Calculated properties

crystal	symmetry	system	functional	remark	result
zircon-type ZrSiO4	-	As in an interstitial position (As_i), minimum-energy geometry along the jump path	HSE06	a rival form or path lies close; not checked against measurements	relaxation volume for q = -1, EF at the VBM 16.2 Å³; ΔV_rel (q = -1, EF = EC) 11.8 Å³
IrAl	Pm-3m	W on Ir's site	r²SCAN	-	point-defect relaxation volume from a 216-site supercell calculation 2.0 Å³; distance from the point-defect atom to the closest aluminum atom 2.57 angstrom; Bader charge of the W defect atom -2.26 e
β-Ga2O3	C2/m	interstitial N, in its lowest form at each charge	DD-r²SCAN	not checked against measurements	relaxation volume for q = +1, EF at the VBM 11.1 Å³; ΔV_rel (q = +1, EF = EC) 18.3 Å³
cubic MgO	#225	N–F complex (N_O–F_O), minimum-energy configuration at every charge state	DD-r²SCAN	not checked against measurements	relaxation volume ΔV_rel of the 0 charge state 5.1 Å³; biaxial strain coefficient of the defect formation energy ((001) plane, tensile positive), lowest value over all orientations, charge state 0 -84 meV/%; upper bound over defect orientations of the formation energy change per unit tensile biaxial strain in the (001) plane, defect charge 0 -75 meV/%; strain derivative of the defect formation energy for uniaxial stress along [110] (tensile strain positive), charge state 0, minimum over defect orientations -39 meV/%; rate of change of the formation energy with uniaxial-stress tensile strain along [110], q = 0, highest value over orientations -34 meV/%
cubic Mo3Si	#223	Ge-for-Si substitution (Ge_Si)	r²SCAN	-	point-defect relaxation volume from a 216-site supercell calculation 1.8 Å³; distance from the point-defect atom to the closest molybdenum atom 2.75 angstrom; Bader charge of the Ge defect atom -0.65 e
rock-salt TiC	#225	Ga-for-Ti substitution (Ga_Ti)	r²SCAN	not checked against measurements	V_rel 1.3 Å³; slope of the defect formation energy versus biaxial strain in the (001) plane (tensile positive) -33 meV/%; dE_f/dε (uniaxial stress ∥ [100], tensile ε > 0) -13 meV/%
cubic OsAl	#221	missing Os atom (v_Os)	r²SCAN	-	point-defect relaxation volume from a 108-site supercell calculation -2.2 Å³
TiSi2	Cmcm	interstitial O, most stable site, O next to 2 Si and 2 Ti	r²SCAN	rough, from a coarse k-mesh	V_rel 10.2 Å³
alpha-MoSi2	-	Ni-for-Mo substitution (Ni_Mo)	r²SCAN	not checked against measurements	V_rel -2.5 Å³; slope of the defect formation energy versus biaxial strain in the (001) plane (tensile positive) 37 meV/%; dE_f/dε (uniaxial stress ∥ [100], tensile ε > 0) 14 meV/%
bixbyite In2O3	-	Mo-for-In substitution (Mo_In), minimum-energy configuration at every charge state	DD-r²SCAN	not checked against measurements	relaxation volume for q = +1, EF at the VBM -3.7 Å³; ΔV_rel (q = +1, EF = EC) 2.0 Å³
4H-SiC	-	vacancy–As complex (v_Si–As_Si), minimum-energy geometry along the jump path	DD-r²SCAN	a rival form or path lies close; not checked against measurements	relaxation volume for q = -2, EF at the VBM 5.8 Å³; ΔV_rel (q = -2, EF = EC) 4.8 Å³
C	Fd-3m	Ge on C's site next to a vacancy of C, in its lowest form at each charge	DD-r²SCAN	-	relaxation volume ΔV_rel of the 0 charge state 5.2 Å³; dE_f/dε for biaxial strain in the (001) plane, tension positive, q = 0 -272 meV/%; strain derivative of the defect formation energy for uniaxial stress along [110] (tensile strain positive), charge state 0, minimum over defect orientations -284 meV/%; rate of change of the formation energy with uniaxial-stress tensile strain along [110], q = 0, highest value over orientations 14 meV/%
hexagonal La2O3	P-3m1	interstitial H next to interstitial H, in its lowest form at each charge	r²SCAN	not checked against measurements	relaxation volume ΔV_rel of the 0 charge state 2.5 Å³; dE_f/dε for biaxial strain in the (001) plane, tension positive, q = 0 -50 meV/%; strain derivative of the defect formation energy for uniaxial stress along [100] (tensile strain positive), charge state 0, minimum over defect orientations -20 meV/%; rate of change of the formation energy with uniaxial-stress tensile strain along [100], q = 0, highest value over orientations -4 meV/%
cubic Sc2O3	-	H in an interstitial position (H_i), minimum-energy configuration at every charge state	DD-r²SCAN	not checked against measurements	relaxation volume for q = +1, EF at the VBM 2.4 Å³; ΔV_rel (q = +1, EF = EC) 3.7 Å³; min. slope of formation energy vs. (001) biaxial tensile strain across orientational variants of the defect, q = +1, EF = VBM -50 meV/%; max. slope of formation energy vs. (001) biaxial tensile strain across orientational variants of the defect, q = +1, EF = VBM 3 meV/%; lowest slope of formation energy vs. tensile strain among defect orientations, uniaxial stress along [110], charge +1, Fermi level at the valence band maximum -29 meV/%; strain coefficient of the formation energy (tension positive) for uniaxial loading along [110] with free lateral relaxation, most positive over orientations, charge +1, Fermi level at EV 10 meV/%
monoclinic ZrO2	P21/c	F on O's site, in its lowest form at each charge	HSEsol	not checked against measurements	relaxation volume for q = +1, EF at the VBM -1.0 Å³; ΔV_rel (q = +1, EF = EC) 0.1 Å³; rate of change of the formation energy with equibiaxial tensile strain in (001), charge +1, Fermi level at the top of the valence band 14 meV/%; formation energy change per unit tensile strain under [100] uniaxial stress, q = +1, EF at the valence band maximum 36 meV/%
ferroelectric orthorhombic HfO2	-	Ag in an interstitial position (Ag_i), minimum-energy geometry along the jump path	r²SCAN	a rival form or path lies close; not checked against measurements	relaxation volume for q = +1, EF at the VBM 17.6 Å³; ΔV_rel (q = +1, EF = EC) 19.3 Å³
zinc-blende InP	-	vacancy–As complex (v_P–As_P), minimum-energy geometry along the jump path	PBEsol	a rival form or path lies close; the same calculation in r2SCAN missed its lab check	relaxation volume for q = +1, EF at the VBM -5.4 Å³; ΔV_rel (q = +1, EF = EC) 7.5 Å³
rutile SnO2	P42/mnm	F on O's site next to N on O's site, in its lowest form at each charge	HSE06	not checked against measurements	relaxation volume for q = +1, EF at the VBM 3.7 Å³; ΔV_rel (q = +1, EF = EC) 12.5 Å³
zinc-blende Si0.5Ge0.5	#216	Mn in an interstitial position (Mn_i), chemically ordered alloy, most stable configuration at every charge state	DD-r²SCAN	the spin is unsure; not checked against measurements	relaxation volume ΔV_rel of the 0 charge state 5.4 Å³; dE_f/dε for biaxial strain in the (001) plane, tension positive, q = 0 -38 meV/%; strain derivative of the defect formation energy for uniaxial stress along [110] (tensile strain positive), charge state 0, minimum over defect orientations -27 meV/%; rate of change of the formation energy with uniaxial-stress tensile strain along [110], q = 0, highest value over orientations -10 meV/%
theta-Al2O3	-	As in an interstitial position (As_i), minimum-energy geometry along the jump path	r²SCAN	a rival form or path lies close; not checked against measurements	relaxation volume for q = -1, EF at the VBM 27.7 Å³; ΔV_rel (q = -1, EF = EC) 20.5 Å³
diamond cubic Si	#227	O in an interstitial position (O_i), minimum-energy geometry along the jump path	DD-r²SCAN	the same calculation in r2SCAN missed its lab check	relaxation volume ΔV_rel of the 0 charge state 12.4 Å³
Cu	Fm-3m	Ga on Cu's site	RPBE	the same calculation in PBEsol missed its lab check	V_rel 3.1 Å³; slope of the defect formation energy versus biaxial strain in the (111) plane (tensile positive) -32 meV/%; dE_f/dε (uniaxial stress ∥ [100], tensile ε > 0) -5 meV/%
ZrN	Fm-3m	N vacancy at the coherent twin boundary through the cations on (111)	r²SCAN	-	V_rel (far from the fault) 0.2 Å³
monoclinic CuAl	#12	Al-on-Cu antisite (Al_Cu), multiplicity 2, point symmetry C_2h, lattice angle β = 125°	r²SCAN	-	point-defect relaxation volume from a 100-site supercell calculation 6.7 Å³
alpha-quartz SiO2	-	Br-for-O substitution (Br_O), minimum-energy configuration at every charge state	r²SCAN	not checked against measurements	relaxation volume for q = +1, EF at the VBM 22.3 Å³; ΔV_rel (q = +1, EF = EC) 37.2 Å³; rate of change of the formation energy with equibiaxial tensile strain in (001), charge +1, Fermi level at the top of the valence band -87 meV/%; lowest slope of formation energy vs. tensile strain among defect orientations, uniaxial stress along [100], charge +1, Fermi level at the valence band maximum -70 meV/%; strain coefficient of the formation energy (tension positive) for uniaxial loading along [100] with free lateral relaxation, most positive over orientations, charge +1, Fermi level at EV -18 meV/%
cubic Rh	#225	He in an interstitial position (He_i), minimum-energy geometry along the jump path	RPBE	the same calculation in PBEsol missed its lab check	V_rel 8.3 Å³
hexagonal Pd2Si	#189	O in an interstitial position (O_i), alternative low-energy site, O coordinated by 2 Si, 1.75 Å from the nearest ideal Si position	r²SCAN	rough, from a coarse k-mesh	V_rel 11.3 Å³
Si2N2O	Cmc21	C on N's site, in its lowest form at each charge	HSE06	not checked against measurements	relaxation volume ΔV_rel of the 0 charge state 5.4 Å³
cubic NiAl	#221	V_Al at the (110) APB, fault vector 1/2[1-11], slid laterally off the ideal configuration	r²SCAN	-	V_rel (far from the fault) -5.4 Å³
CoSi2	Fm-3m	Ar on Co's site	r²SCAN	-	point-defect relaxation volume from a 192-site supercell calculation 24.5 Å³; distance from the point-defect atom to the closest silicon atom 2.74 angstrom; Bader charge of the Ar defect atom -0.21 e
zinc-blende GaAs	#216	vacancy–As complex (v_Ga–As_Ga), minimum-energy configuration at every charge state	r²SCAN	-	relaxation volume for q = -1, EF at the VBM -13.6 Å³; ΔV_rel (q = -1, EF = EC) -31.3 Å³; min. slope of formation energy vs. (001) biaxial tensile strain across orientational variants of the defect, q = -1, EF = VBM 70 meV/%; max. slope of formation energy vs. (001) biaxial tensile strain across orientational variants of the defect, q = -1, EF = VBM 72 meV/%; lowest slope of formation energy vs. tensile strain among defect orientations, uniaxial stress along [110], charge -1, Fermi level at the valence band maximum 28 meV/%; strain coefficient of the formation energy (tension positive) for uniaxial loading along [110] with free lateral relaxation, most positive over orientations, charge -1, Fermi level at EV 41 meV/%
CsCl-type RuAl	-	Cu-for-Ru substitution (Cu_Ru)	RPBE	not checked against measurements	V_rel -0.3 Å³; slope of the defect formation energy versus biaxial strain in the (001) plane (tensile positive) 4 meV/%; dE_f/dε (uniaxial stress ∥ [100], tensile ε > 0) 1 meV/%